DFT results

## Hg1 Mg1 Se4 Zn2 (R3m, #160)
r2SCAN results
lowest q = 0 optical phonon frequency ν_opt (minus sign if imaginary): 25.08 cm-1
average lattice thermal conductivity at 300 K: 1.889 W/m·K
phonon thermal conductivity perpendicular to the c-axis at 300 K: 2.619 W/m·K
directionally averaged lattice thermal conductivity at 300 K without isotope scattering: 1.949 W/m·K

## Ruddlesden-Popper Ba2ZrO4 (I4/mmm), -3% biaxial strain in the (001) plane
RS-DDH+SOC results
calculated minimum direct band gap: 5.563 eV